Calculated properties

[r²SCAN] Ru2GaP (P4/mmm): volume-normalized absorption cross section of a small nanosphere in water (400–700 nm) = 8.7 μm²/μm³, volume-normalized absorption cross section of a small nanosphere in water (700–1350 nm) = 8.1 μm²/μm³
[r²SCAN] LaNiIrGa2 (P4/nmm): average interband ε₂ between 800 and 2500 nm = 36